Crystal; System; Method; Remark; q_stable at E_F = E_VBM of orthorhombic Hf0.5Zr0.5O2 [e]; Thermodynamically stable charge state at E_F = E_CBM of orthorhombic Hf0.5Zr0.5O2 [e]
an O vacancy with added H near the interface of orthorhombic Hf0.5Zr0.5O2(100) on amorphous SiO2; 5.7 Å into the amorphous SiO2 from interface 1; HISS; "one site in one model; shallow levels aren't counted; the passivant doesn't stay bonded at the defect; includes a wider rearrangement of the stack"; 3; -1
an O vacancy near the interface of orthorhombic Hf0.5Zr0.5O2(100) on amorphous Al2O3; 5.8 Å into the orthorhombic Hf0.5Zr0.5O2 from interface 2, at a site bonded to 2 Hf + 1 Zr; DFT-HSE06; "one site in one model; shallow levels aren't counted"; 2; 0.00